r²SCAN+rVV10 gives a surface Ru atom (bonded to 9 Ru, and to O of the adsorbate; 1.2 Å below the adsorbate-free surface's top heavy atom) beside intact adsorbed EtCOOH on Ru(0001), with a quarter layer of O in hcp hollows (2×2) (coverage 0.99 per nm²) a smallest bonded Ru–Ru distance of 2.57 Å, a maximum bond distance r$_{max}$(Ru–Ru) of 2.72 Å and a bond length between surface Ru and adsorbate O of 2.12 Å.